DFT (r2SCAN) predicts that W$_{2}$RhNi$_{8}$ (space group C2/m) has a mean distance d$_{avg}$ of the 12 nearest atoms from the W site of 2.549 Å.